| formula | system | theory | remark | sum of F atomic spin populations [electrons] | sum of Ga atomic spin populations [electrons] | sum of O atomic spin populations [electrons] | sum of Zr atomic spin populations [electrons] |
|---|---|---|---|---|---|---|---|
| baddeleyite (O2Zr) | (F(O) + Ga(Zr)) complex, q = -1, S = 1/2, 3-fold coordinated O site with a mean Zr–O distance of 2.09 Å, approximate C1 symmetry | DFT-HSE06 | this charge is never the stable one | 0.05 | 0.49 | 0.34 | 0.12 |